Computed values

fully dehydroxylated α-quartz SiO2(0001) (siloxane-terminated), band of the rock of CH3 bonded to Si (mixed with the antisymmetric Si-C stretch of CH3 bonded to Si; the 2nd highest in wavenumber of 3 such; 2 modes per cell) at the reacting site after the step SiMe3(NMe2) → SiMe3* + NMe2*, 1.4 nm² cell
functional: rev-vdW-DF2
remark: such values missed their lab check in r2SCAN+rVV10; the product may have lower forms
harmonic band position averaged over modes with intensities as weights: 752 cm-1